Computed values

tetragonal BaSrCaTcO6 [I-4, tetragonal] by LDA (remark: doubtful: it includes the strain energy of another functional's geometry) -> enthalpy of mixing ΔH_mix from the I4/m end members Ba2CaTcO6 and Sr2CaTcO6 8.269 meV atom⁻¹